{"compound": "HfSnO4", "space_group": "Pmmm", "method": "r2SCAN for the defects, against the other code's G0W0 band edges", "E_CBM(G0W0) − EF at the n-type doping limit [eV]": -1.17}
{"compound": "PbBiCuO2S", "space_group": "P4/nmm", "method": "rev-vdW-DF2", "net magnetic moment μ [μ_B/atom]": 0.0}